Simulation summary

amorphous Ga-Zn-O with Ga:Zn = 1:1, O atom (bonded to 1 Ga and 2 Zn; 2.37 Å from the defect) at an O vacancy (charge +2; the missing O was bonded to 2 Ga and 2 Zn; nearest metals Ga at 1.8 Å, Ga at 2.0 Å, Zn at 2.1 Å, Zn at 2.6 Å and Zn at 3.4 Å)
functional: r²SCAN
remark: not checked against measurements; a learned potential made the glass; without the cell's charged background, about 0.2 eV higher per unit of positive charge; with the core hole its sign may differ
initial-state O 1s binding-energy shift (relative to its element's mean in the defect-free film): 0.12 eV
initial-state O 1s binding-energy shift (relative to the same atom without the defect): 0.30 eV

amorphous Ga2O3, O atom (bonded to 3 Ga; 2.89 Å from the defect) at an O vacancy holding two H (charge 0; as two H on metals; the missing O was bonded to 3 Ga; nearest metals Ga at 1.6 Å, Ga at 2.0 Å, Ga at 2.1 Å, Ga at 3.0 Å and Ga at 3.6 Å)
functional: r²SCAN
remark: not checked against measurements; a learned potential made the glass; with the core hole its sign may differ
initial-state O 1s binding-energy shift (relative to its element's mean in the defect-free film): -0.30 eV
initial-state O 1s binding-energy shift (relative to the same atom without the defect): -0.02 eV

amorphous multicomponent oxide with In, Ga and Zn cations in a mole ratio of 1:2:1, O atom (bonded to 1 In, 1 Ga and 1 Zn; 3.82 Å from the defect) at an O vacancy holding one H (charge +1; as H on metal; the missing O was bonded to 1 In and 2 Zn; nearest metals Zn at 1.9 Å, In at 1.9 Å, Zn at 1.9 Å, Ga at 3.5 Å and Ga at 3.7 Å)
functional: r²SCAN
remark: not checked against measurements; a learned potential made the glass; includes a lasting rearrangement of the glass; without the cell's charged background, about 0.2 eV higher per unit of positive charge; with the core hole its sign may differ
initial-state O 1s binding-energy shift (relative to its element's mean in the defect-free film): 0.41 eV
initial-state O 1s binding-energy shift (relative to the same atom without the defect): 0.05 eV

amorphous Ga-Zn-O with Ga:Zn = 1:2, O atom (bonded to 1 Ga and 3 Zn; 3.31 Å from the defect) at an O vacancy holding one H (charge -1; as H on metal; the missing O was bonded to 1 Ga and 3 Zn; nearest metals Zn at 1.3 Å, Ga at 1.7 Å, Zn at 2.0 Å, Zn at 2.1 Å and Zn at 3.2 Å)
functional: r²SCAN
remark: not checked against measurements; a learned potential made the glass; it may ionize in a larger cell; metals trap two of the electrons, and in HSE06 such forms are almost never as stable as charge +1; without the cell's charged background, about 0.2 eV higher per unit of positive charge; with the core hole its sign may differ
initial-state O 1s binding-energy shift (relative to its element's mean in the defect-free film): -0.15 eV
initial-state O 1s binding-energy shift (relative to the same atom without the defect): 0.11 eV

amorphous In-Ga-O with In:Ga = 1:1, O atom (bonded to 3 Ga; 2.45 Å from the defect) at an O vacancy with one H 2.1 Å away (charge -1; as H on metal; the missing O was bonded to 1 In and 2 Ga; the metals nearest to the vacant site are Ga at 1.4 Å, In at 1.7 Å, Ga at 2.5 Å, Ga at 3.4 Å and Ga at 3.4 Å)
functional: r²SCAN
remark: not checked against measurements; a learned potential made the glass; the structure isn't a minimum in HSE06; metals trap two of the electrons, and in HSE06 such forms are almost never as stable as charge +1; without the cell's charged background, about 0.2 eV higher per unit of positive charge; with the core hole its sign may differ
initial-state O 1s binding-energy shift (relative to its element's mean in the defect-free film): -0.08 eV
initial-state O 1s binding-energy shift (relative to the same atom without the defect): -0.10 eV

amorphous Ga-Zn-O with Ga:Zn = 2:1, O atom (bonded to 2 Ga and 1 Zn; 2.68 Å from the defect) at an O vacancy with two H 3.4 and 5.8 Å away (charge +2; as one H on metal and a hydroxyl; the missing O was bonded to 2 Ga and 1 Zn; the metals nearest to the vacant site are Ga at 1.7 Å, Ga at 2.0 Å, Zn at 2.2 Å, Ga at 3.3 Å and Zn at 3.4 Å)
functional: r²SCAN
remark: not checked against measurements; a learned potential made the glass; includes a lasting rearrangement of the glass; without the cell's charged background, about 0.2 eV higher per unit of positive charge; with the core hole its sign may differ
initial-state O 1s binding-energy shift (relative to its element's mean in the defect-free film): 0.22 eV
initial-state O 1s binding-energy shift (relative to the same atom without the defect): 0.11 eV

amorphous InGaZnO4 (cooled at 3 K/ps), O atom (bonded to 1 In, 1 Ga and 2 Zn; 3.06 Å from the defect) at interstitial H (charge +1; as a hydroxyl; nearest metals Ga at 2.5 Å, In at 2.7 Å, Ga at 2.9 Å, In at 3.1 Å and Zn at 3.1 Å)
functional: r²SCAN
remark: not checked against measurements; a learned potential made the glass; without the cell's charged background, about 0.2 eV higher per unit of positive charge; with the core hole its sign may differ
initial-state O 1s binding-energy shift (relative to its element's mean in the defect-free film): 0.16 eV
initial-state O 1s binding-energy shift (relative to the same atom without the defect): 0.00 eV

amorphous In-Ga-Zn oxide (In:Ga:Zn = 1:4:1), O atom (bonded to 1 In, 2 Ga and 1 Zn; 3.55 Å from the defect) at interstitial H (charge -1; as H on metal; nearest metals Zn at 1.7 Å, Zn at 1.7 Å, Ga at 2.6 Å, Ga at 3.1 Å and In at 3.3 Å)
functional: r²SCAN
remark: not checked against measurements; a learned potential made the glass; usually not the lowest form at this charge; without the cell's charged background, about 0.2 eV higher per unit of positive charge; with the core hole its sign may differ
initial-state O 1s binding-energy shift (relative to its element's mean in the defect-free film): 0.18 eV
initial-state O 1s binding-energy shift (relative to the same atom without the defect): -0.23 eV

amorphous In-Zn oxide (In:Zn = 1:1), O atom (bonded to 1 In and 3 Zn; 2.91 Å from the defect) at an O vacancy (charge +2; the missing O was bonded to 4 In; nearest metals In at 1.7 Å, In at 2.5 Å, In at 2.7 Å, In at 2.7 Å and Zn at 3.5 Å)
functional: r²SCAN
remark: not checked against measurements; a learned potential made the glass; the structure isn't a minimum in HSE06; without the cell's charged background, about 0.2 eV higher per unit of positive charge; with the core hole its sign may differ
initial-state O 1s binding-energy shift (relative to its element's mean in the defect-free film): -0.03 eV
initial-state O 1s binding-energy shift (relative to the same atom without the defect): 0.27 eV

amorphous multicomponent oxide with In, Ga and Zn cations in a mole ratio of 5:1:3, O atom (bonded to 1 Ga and 2 Zn; to 1 In, 1 Ga and 1 Zn without the defect; 2.71 Å from the defect) at interstitial H (charge -1; as a hydroxyl; nearest metals Zn at 2.3 Å, Zn at 2.4 Å, In at 2.5 Å, Zn at 2.7 Å and Ga at 2.8 Å)
functional: r²SCAN
remark: not checked against measurements; a learned potential made the glass; the structure isn't a minimum in HSE06; it may ionize in a larger cell; metals trap two of the electrons, and in HSE06 such forms are almost never as stable as charge +1; includes a lasting rearrangement of the glass; without the cell's charged background, about 0.2 eV higher per unit of positive charge; with the core hole its sign may differ
initial-state O 1s binding-energy shift (relative to its element's mean in the defect-free film): -0.69 eV
initial-state O 1s binding-energy shift (relative to the same atom without the defect): -0.31 eV

amorphous In-Ga oxide (In:Ga = 2:1), O atom (bonded to 2 In and 1 Ga; 2.83 Å from the defect) at an O vacancy holding one H (charge -1; as H on metal; the missing O was bonded to 2 In and 2 Ga; nearest metals In at 1.6 Å, In at 2.0 Å, Ga at 2.2 Å, Ga at 3.0 Å and Ga at 3.3 Å)
functional: r²SCAN
remark: not checked against measurements; a learned potential made the glass; it may ionize in a larger cell; metals trap two of the electrons, and in HSE06 such forms are almost never as stable as charge +1; includes a lasting rearrangement of the glass; without the cell's charged background, about 0.2 eV higher per unit of positive charge; with the core hole its sign may differ
initial-state O 1s binding-energy shift (relative to its element's mean in the defect-free film): -0.19 eV
initial-state O 1s binding-energy shift (relative to the same atom without the defect): 0.01 eV

amorphous In-Zn-O with In:Zn = 2:1, O atom (bonded to 3 In and 1 Zn; 3.28 Å from the defect) at interstitial H (charge +1; as a hydroxyl; nearest metals Zn at 2.4 Å, In at 2.6 Å, In at 2.8 Å, In at 2.9 Å and In at 3.0 Å)
functional: r²SCAN
remark: not checked against measurements; a learned potential made the glass; the structure isn't a minimum in HSE06; without the cell's charged background, about 0.2 eV higher per unit of positive charge; with the core hole its sign may differ
initial-state O 1s binding-energy shift (relative to its element's mean in the defect-free film): 0.11 eV
initial-state O 1s binding-energy shift (relative to the same atom without the defect): 0.01 eV

amorphous In-Ga-Zn oxide (In:Ga:Zn = 1:1:2), O atom (bonded to 4 Zn; 3.10 Å from the defect) at an O vacancy holding two H (charge 0; as two H on metals; the missing O was bonded to 1 In, 1 Ga and 2 Zn; nearest metals In at 2.1 Å, Zn at 2.1 Å, Zn at 2.1 Å, Ga at 2.5 Å and Zn at 3.4 Å)
functional: r²SCAN
remark: not checked against measurements; a learned potential made the glass; with the core hole its sign may differ
initial-state O 1s binding-energy shift (relative to its element's mean in the defect-free film): 0.18 eV
initial-state O 1s binding-energy shift (relative to the same atom without the defect): 0.13 eV

amorphous In-Ga-Zn oxide (In:Ga:Zn = 3:2:1), O atom (bonded to 3 In; 3.78 Å from the defect) at an O vacancy holding two H (charge +2; as one H on metal and a hydroxyl; the missing O was bonded to 2 In, 1 Ga and 1 Zn; nearest metals Zn at 1.8 Å, Ga at 1.9 Å, In at 2.8 Å, In at 2.8 Å and In at 3.2 Å)
functional: r²SCAN
remark: not checked against measurements; a learned potential made the glass; without the cell's charged background, about 0.2 eV higher per unit of positive charge; with the core hole its sign may differ
initial-state O 1s binding-energy shift (relative to its element's mean in the defect-free film): 0.20 eV
initial-state O 1s binding-energy shift (relative to the same atom without the defect): 0.26 eV

amorphous multicomponent oxide with In, Ga and Zn cations in a mole ratio of 2:3:1, O atom (bonded to 2 Ga and 1 Zn; 3.96 Å from the defect) at an O vacancy holding one H (charge +1; as H on metal; the missing O was bonded to 1 In and 2 Ga; nearest metals Ga at 1.6 Å, In at 2.5 Å, Ga at 2.8 Å, Ga at 2.8 Å and In at 3.2 Å)
functional: r²SCAN
remark: not checked against measurements; a learned potential made the glass; includes a lasting rearrangement of the glass; without the cell's charged background, about 0.2 eV higher per unit of positive charge; with the core hole its sign may differ
initial-state O 1s binding-energy shift (relative to its element's mean in the defect-free film): 0.02 eV
initial-state O 1s binding-energy shift (relative to the same atom without the defect): 0.09 eV

amorphous In-Ga-Zn oxide (In:Ga:Zn = 2:1:3), O atom (bonded to 2 In and 2 Zn; 3.37 Å from the defect) at an O vacancy (charge 0; the missing O was bonded to 1 Ga and 2 Zn; nearest metals Ga at 1.4 Å, Zn at 1.5 Å, Zn at 2.1 Å, Zn at 3.1 Å and In at 3.5 Å)
functional: r²SCAN
remark: not checked against measurements; a learned potential made the glass; with the core hole its sign may differ
initial-state O 1s binding-energy shift (relative to its element's mean in the defect-free film): 0.42 eV
initial-state O 1s binding-energy shift (relative to the same atom without the defect): 0.05 eV

amorphous In2O3, O atom (bonded to 3 In; 3.88 Å from the defect) at an O vacancy holding two H (charge +2; as one H on metal and a hydroxyl; the missing O was bonded to 4 In; nearest metals In at 2.0 Å, In at 2.3 Å, In at 2.4 Å, In at 2.9 Å and In at 4.0 Å)
functional: r²SCAN
remark: not checked against measurements; a learned potential made the glass; without the cell's charged background, about 0.2 eV higher per unit of positive charge; with the core hole its sign may differ
initial-state O 1s binding-energy shift (relative to its element's mean in the defect-free film): 0.08 eV
initial-state O 1s binding-energy shift (relative to the same atom without the defect): 0.03 eV

amorphous In-Zn-O with In:Zn = 5:1, O atom (neighbours Zn at 1.90 Å (which has 4 O), In at 2.05 Å (5 O), In at 2.21 Å (4 O), In at 2.38 Å (6 O); 2.36 Å from the defect) at an O vacancy (charge 0; the missing O was bonded to 3 In; nearest metals In at 1.8 Å, In at 1.9 Å, In at 2.4 Å, Zn at 3.0 Å and In at 3.8 Å)
functional: r²SCAN
remark: not checked against measurements; a learned potential made the glass; with the core hole its sign may differ
initial-state O 1s binding-energy shift (relative to its element's mean in the defect-free film): 0.59 eV
initial-state O 1s binding-energy shift (relative to the same atom without the defect): 0.57 eV

amorphous In-Ga-O with In:Ga = 1:5, O atom (of a hydroxyl; neighbours Ga at 1.97 Å (which has 5 O), Ga at 2.09 Å (5 O), Ga at 2.25 Å (5 O); H at 0.964 Å; 0.96 Å from the defect) at interstitial H (charge -1; as a hydroxyl; nearest metals Ga at 2.6 Å, Ga at 2.6 Å, Ga at 2.8 Å, Ga at 2.8 Å and In at 3.0 Å)
functional: r²SCAN
remark: not checked against measurements; a learned potential made the glass; the structure isn't a minimum in HSE06; metals trap two of the electrons, and in HSE06 such forms are almost never as stable as charge +1; includes a lasting rearrangement of the glass; without the cell's charged background, about 0.2 eV higher per unit of positive charge; with the core hole its sign may differ
initial-state O 1s binding-energy shift (relative to its element's mean in the defect-free film): 0.94 eV
initial-state O 1s binding-energy shift (relative to the same atom without the defect): 1.60 eV

amorphous Ga-Zn-O with Ga:Zn = 1:5, O atom (neighbours Ga at 1.83 Å (which has 4 O), Zn at 1.93 Å (4 O), Zn at 2.03 Å (4 O), Zn at 2.06 Å (3 O); 2.45 Å from the defect) at an O vacancy holding one H (charge +1; as H on metal; the missing O was bonded to 1 Ga and 2 Zn; nearest metals Zn at 1.7 Å, Zn at 1.9 Å, Ga at 2.4 Å, Zn at 2.8 Å and Zn at 2.8 Å)
functional: r²SCAN
remark: not checked against measurements; a learned potential made the glass; without the cell's charged background, about 0.2 eV higher per unit of positive charge; with the core hole its sign may differ
initial-state O 1s binding-energy shift (relative to its element's mean in the defect-free film): 0.77 eV
initial-state O 1s binding-energy shift (relative to the same atom without the defect): 0.65 eV

amorphous In-Zn-O with In:Zn = 1:3, O atom (bonded to 2 In and 2 Zn; 3.28 Å from the defect) at an O vacancy holding two H (charge 0; as two H on metals; the missing O was bonded to 4 Zn; nearest metals Zn at 1.7 Å, Zn at 2.0 Å, Zn at 2.5 Å, Zn at 3.1 Å and Zn at 3.4 Å)
functional: r²SCAN
remark: not checked against measurements; a learned potential made the glass; includes a lasting rearrangement of the glass; with the core hole its sign may differ
initial-state O 1s binding-energy shift (relative to its element's mean in the defect-free film): -0.14 eV
initial-state O 1s binding-energy shift (relative to the same atom without the defect): -0.16 eV

amorphous multicomponent oxide with In, Ga and Zn cations in a mole ratio of 1:1:4, O atom (bonded to 2 Ga and 2 Zn; 2.60 Å from the defect) at an O vacancy with one H 3.8 Å away (charge -1; as H on metal; the missing O was bonded to 1 In, 1 Ga and 2 Zn; the metals nearest to the vacant site are Zn at 1.6 Å, In at 1.6 Å, Zn at 2.1 Å, Zn at 2.4 Å and Ga at 2.9 Å)
functional: r²SCAN
remark: not checked against measurements; a learned potential made the glass; it may ionize in a larger cell; metals trap two of the electrons, and in HSE06 such forms are almost never as stable as charge +1; without the cell's charged background, about 0.2 eV higher per unit of positive charge; with the core hole its sign may differ
initial-state O 1s binding-energy shift (relative to its element's mean in the defect-free film): 1.18 eV
initial-state O 1s binding-energy shift (relative to the same atom without the defect): -0.13 eV

amorphous multicomponent oxide with In, Ga and Zn cations in a mole ratio of 3:1:1, O atom (bonded to 4 In; 3.57 Å from the defect) at an O vacancy with one H 2.2 Å away (charge -1; as H on metal; the missing O was bonded to 4 In; the metals nearest to the vacant site are In at 1.8 Å, In at 2.0 Å, In at 2.4 Å, In at 2.6 Å and In at 3.7 Å)
functional: r²SCAN
remark: not checked against measurements; a learned potential made the glass; it may ionize in a larger cell; metals trap two of the electrons, and in HSE06 such forms are almost never as stable as charge +1; without the cell's charged background, about 0.2 eV higher per unit of positive charge; with the core hole its sign may differ
initial-state O 1s binding-energy shift (relative to its element's mean in the defect-free film): 0.28 eV
initial-state O 1s binding-energy shift (relative to the same atom without the defect): -0.14 eV

amorphous Ga-Zn-O with Ga:Zn = 5:1, O atom (bonded to 3 Ga; 3.02 Å from the defect) at an O vacancy holding one H (charge +1; as H on metal; the missing O was bonded to 2 Ga and 1 Zn; nearest metals Ga at 1.6 Å, Zn at 2.3 Å, Ga at 2.8 Å, Ga at 2.8 Å and Ga at 3.2 Å)
functional: r²SCAN
remark: not checked against measurements; a learned potential made the glass; without the cell's charged background, about 0.2 eV higher per unit of positive charge; with the core hole its sign may differ
initial-state O 1s binding-energy shift (relative to its element's mean in the defect-free film): 0.39 eV
initial-state O 1s binding-energy shift (relative to the same atom without the defect): 0.12 eV